{"compound": "MgFeSi₂O₆", "space_group": "C2/c", "method": "r²SCAN+U", "largest atomic moment [μB]": 3.47, "magnetisation [T]": 0.00, "lead of parallel spins over the best other order [meV per magnetic atom]": -1}